DFT results

formula; space group; system; theory; V/N [Å³/atom]
Mg4Zn3O7; Imm2; +3% biaxial strain in the (010) plane; MACE-MPA-0+D3(BJ) (machine-learned potential); 10.0